DFT results

Compound	Symmetry	Case	Functional	Bulk modulus [GPa]
hexagonal Gd₂NiSiI	P6₃mc, no. 186	-	r2SCAN+rVV10	66
Mn(OH)Cl	P63mc	-	r2SCAN+rVV10	53
tetragonal LaIrAs	I4₁md, no. 109	-	DFT (r2SCAN)	125
trigonal SrZn₂As₂	P-3m1, no. 164	-	DFT (r2SCAN)	61
elpasolite K₂LiAlF₆	-	-	DFT (r2SCAN)	57
tetragonal Ni₂ZrS₄	I4₁/a, no. 88	-	DFT (r2SCAN)	121
hexagonal LaB₃O₆ (lanthanum metaborate)	P6₃, no. 173	spin-restricted	DFT (PBE)	124
cubic OsBe	Pm-3m, no. 221	-	DFT (r2SCAN)	280